First-principles data

## α-quartz SiO2(10-10) with 7.6 vicinal silanols per 100 Å², etch step (*O)2Si(OH)2 + H2O(g) → (*O)Si(OH)3 + *OH (H2O breaking the Si-O back bond, with a neighbouring group of the surface as the proton's relay; once the site has reacted with 1 H2O), A_cell = 1.31 nm²
r2SCAN+rVV10 results
remark: not checked against measurements
energy of adsorption before reaction (negative = favourable): -0.68 eV
E_rxn (product minus isolated reactants): -0.02 eV
reaction energy from separated reactants to product at the most favorable site found: -0.37 eV

## bare Si(111)-(2×2) surface with adatoms, reaction SiH2I2(g) → SiH2I* + I* (dissociative adsorption; SiH2I goes to the Si rest atom and I to the Si adatom) at an adatom and the nearest rest atom (bare Si and bare Si), in-plane supercell area 1.54 nm²
r2SCAN+rVV10 results
remark: not checked against measurements
ΔE_ads before reaction (negative if bound): -0.61 eV
energy change on going from the separated reactants to the product: -2.44 eV

## clean Ge(111)-2×2 with adatoms, reaction AsH2C(CH3)3(g) → AsHC(CH3)3* + H* (dissociative adsorption; AsHC(CH3)3 goes to the Ge rest atom and H to the Ge adatom) at an adatom and the nearest rest atom (bare Ge and bare Ge), 1.66 nm² cell
RPBE//r2SCAN+rVV10 results
remark: not checked against measurements
ΔE_ads before reaction (negative if bound): 0.42 eV
energy change on going from the separated reactants to the product: -0.16 eV